Simulation summary

When the S–vacancy complex (S_N–V_B) in cubic B1 N1 in F-43m (charge +1, spin 1/2, about Cs symmetry, nucleus: B with 4 N at 1.53 to 1.56 Å, 1.53 Å from the atom with the most spin, mean of 2 alike) is calculated with PBEsol on HSE06 geometries (remark: may be spin-contaminated), the isotropic ¹¹B hyperfine coupling a is -10.0 MHz, the axial ¹¹B hyperfine coupling b (A∥ = a + 2b) is 1.42 MHz, the quadrupole coupling eQVzz/h of ¹¹B is -0.24 MHz and the net spin on the atom (in its Voronoi cell) is -0.001 electrons. When Si-terminated ZrSi2(021) with one Zr atom 4.3 Å below the surface replaced by Pd (axes c < a < b) is calculated with BEEF-vdW on rescaled rev-vdW-DF2 geometries (remark: the same calculation in rev-vdW-DF2 missed its lab check on pure metals), the substitution energy (Pd taken from solid Pd, Zr returned to solid Zr) is 3.11 eV and the segregation energy (from the like site 4.6 Å deep, negative if this site is favored) is 0.14 eV. We ran RPBE on rescaled r²SCAN geometries on one F atom captured by the Hf monovacancy in hexagonal B2 Hf1 in P6/mmm (F next to 6 B and 2 Hf) (remark: not checked against measurements) and found that its binding energy of interstitial F to the vacancy (positive if they attract, without zero-point energy) is 3.13 eV and its binding energy of interstitial F to the vacancy (positive if they attract, with zero-point energy from r2SCAN) is 3.17 eV. We ran HSE06+D3(BJ) on an extra hydrogen atom in an interstitial position near the boundary between SiO2 (amorphous) and MoS2 (monolayer) (7.7 Å into the amorphous SiO2 from interface 2, bonded to 1 O at charge +1, bonded to 1 Si at charge -1) (remark: one site in one model; this method missed its lab check; includes rebonding) and found that its mass-weighted displacement ΔQ between the charge states (+1/-1) is 12.6 amu^½ Å. We ran rev-vdW-DF2 on the reaction N2H4* → 2 NH2* on Mo(110) precovered with 2.3 (EtCp) per nm² (1.75 nm² cell) and found that its N-N distance in the transition state (breaking bond) is 1.77 Å, its magnitude of the transition state's imaginary frequency (rigid slab) is 583 cm-1, its net Bader charge on the adsorbate in the transition state is -0.20 e and its zero-point correction to the forward barrier is -0.08 eV. When SiH2 adsorbed on Ni-terminated δ-Ni2Si(100) (axes b < a < c) precovered with 13.4 Si per nm² (1.05 nm² cell) is calculated with rev-vdW-DF2, the shortest bond from adsorbate Si to surface Si is 2.39 Å and the Si-H bond length within the adsorbate is 1.50 Å. We ran optB88-vdW//rev-vdW-DF2 on the reaction HCOOH* → CHOH* + O* on Ru(0001) precovered with 1.3 (Cp) per nm² (1.59 nm² cell) (remark: not checked against measurements; an adsorbed state may be short-lived) and found that its reaction energy (each species adsorbed separately) is -0.54 eV. When C on Si's site next to C on Si's site in β-Si3N4 in P63/m (net spin 0 μB at charge 0 and 1 μB at charge -1, in a metastable form at charge 0) is calculated with DD-r²SCAN (remark: one charge is never the lowest (negative U); the pair isn't bound at some charges; such values missed their lab check), the relaxation energy (charge 0, from the geometry of charge -1) is 1.03 eV, the Huang Rhys factor (charge 0, from the geometry of charge -1) is 11, the effective phonon energy (charge 0, along the 0/-1 configuration coordinate) is 89 meV, the relaxation energy (charge -1, from the geometry of charge 0) is 0.93 eV, the Huang Rhys factor (charge -1, from the geometry of charge 0) is 10 and the effective phonon energy (charge -1, along the 0/-1 configuration coordinate) is 84 meV.